Sr2HfTiO6 in P4/mmm, +3% biaxial strain in the (001) plane / DFT (PBEsol) / cell volume per atom: 13.4 Å^3/atom
RbPb2PBr2 in P-6m2, +2% biaxial strain in the (0001) plane / DFT (PBE) / theoretical band-gap energy: 0.16 eV
Co3PdB2 in Fmm2, -3% uniaxial strain along [001] / DFT (PBEsol) / a-axis lattice constant: 4.379 Å / b-axis length: 7.259 Å / lattice parameter c: 6.895 Å / ρ_calc: 9.239 g/cm3 / average nearest-neighbor distance: 2.132 Å / distance from cobalt to the closest atom in its first coordination shell: 2.104 Å
CoNiIn2 in P4/mmm, -1.6% biaxial strain in the (001) plane / DFT (PBEsol) (remark: without LO-TO splitting) / highest phonon wavenumber at q = 0 (without LO–TO splitting): 202 cm⁻¹
Ga5ScN6 in R3 / DFT (PBEsol) / directionally averaged hole effective mass (harmonic mean): 0.551 m_e
rock-salt BaTe, -4.5% uniaxial strain along [111] / GW (G₀W₀@PBE) / theoretical band-gap energy: 2.35 eV
Ta4NbC5 in R-3m, -1% biaxial strain in the (0001) plane / PET-MAD-S 1.6 (machine-learned potential) / cell volume per atom: 11.0 Å^3/atom
ZrGeSi2O8 in C2 / PW91 / enthalpy of formation: -2.49 eV/atom